Computed values

MnFe2CoNi2(1 1 0) surface (P4mm) (thickness t = 5.2 Å) was studied in DFT-PBEsol, where its density of states within about 0.2 eV of the Fermi level equals 1.214 states/eV per atom and its largest spin moment on one atom equals 3.740 μB.
TiTaIr2(1 1 0) surface (P4/mmm) (thickness t = 10.2 Å) was studied in DFT-PBEsol, where its density of states within about 0.2 eV of the Fermi level equals 0.738 states/eV per atom.
VNiGa2(1 1 0) surface (P4/mmm) (thickness t = 7.7 Å) was studied in vdW-DF3-opt1, where its density of states within about 0.2 eV of the Fermi level equals 0.713 states/eV per atom.
Ca3MgIn4(1 1 0) surface (P4/mmm) (thickness t = 5.3 Å) was studied in DFT-PBEsol (remark: doubtful: the cells may differ in a second way, such as a distortion that only some of them made, so their differences needn't come from the stated change), where its density of states within about 0.2 eV of the Fermi level equals 0.548 states/eV per atom.
Within HSE03, Nb2Mo3Si10(0 0 1) surface (Fmmm) (thickness t = 11.4 Å) is found to have a density of states within about 0.2 eV of the Fermi level of 0.311 states/eV per atom.
Within DFT-PBEsol, BaLa8Ir4(1 1 0) surface (C2/m) (thickness t = 12.3 Å) is found to have a density of states within about 0.2 eV of the Fermi level of 0.884 states/eV per atom.
TiPdZn2(1 1 0) surface (F-43m) (thickness t = 10.8 Å) was studied in r2SCAN+SOC, where its density of states within about 0.2 eV of the Fermi level equals 0.544 states/eV per atom.
Within MS-PBEl, MgAg8In2(1 0 0) surface (C2/m) (thickness t = 13.9 Å) (remark: doubtful) is found to have a density of states within about 0.2 eV of the Fermi level of 0.303 states/eV per atom.
Within rev-vdW-DF2, the (001) surface of Ba2Ca3Ag2 (C2/m) (8.8 Å film) is found to have a density of states within about 0.2 eV of the Fermi level of 0.762 states/eV per atom.
A (11-20) film of NiSnBi (~8 Å thick, indexed on the ordered crystal's axes, outermost Sn replaced by Pb) was studied in vdW-DF-cx (remark: doubtful), where its density of states within about 0.2 eV of the Fermi level equals 0.536 states/eV per atom.
The (101) surface of Ti4RuPd (P4/mmm) (8.7 Å film) was studied in WC, where its density of states within about 0.2 eV of the Fermi level equals 0.963 states/eV per atom.
A (10-10) film of Y3Rh2Au3 (~12 Å thick, indexed on the ordered crystal's axes, outermost Rh replaced by Pd) was studied in DFT (LDA) (remark: doubtful), where its density of states within about 0.2 eV of the Fermi level equals 0.599 states/eV per atom.
Zr2TiAl3(10-10) surface (P63/mmc) (thickness t = 4.7 Å) was studied in DFT-r2SCAN, where its density of states within about 0.2 eV of the Fermi level equals 1.208 states/eV per atom.
Within DFT-r2SCAN, ScRhPtIn(1 0 0) surface (I-4m2) (thickness t = 6.4 Å) is found to have a density of states within about 0.2 eV of the Fermi level of 0.516 states/eV per atom.
Within DFT-PBEsol, Ag9Cu(1 1 0) surface (C2/m) (thickness t = 11.2 Å) is found to have a density of states within about 0.2 eV of the Fermi level of 0.309 states/eV per atom.
CsCuAs (C2/m) was studied in N12, where its density of states within about 0.2 eV of the Fermi level equals 0.702 states/eV per atom.